formula; case; method; length of the In–Cl bond [Å]; bond distance between indium and the hydroxyl oxygen [Å]; length of the shortest In–OH₂ bond [Å]; longest In–OH2 bond length [Å]
[InCl(OH)(H₂O)₄]⁺ in aqueous solution; octahedral, S = 0; B3LYP-D4/C-PCM with no outer waters; 2.417; 2.055; 2.286; 2.303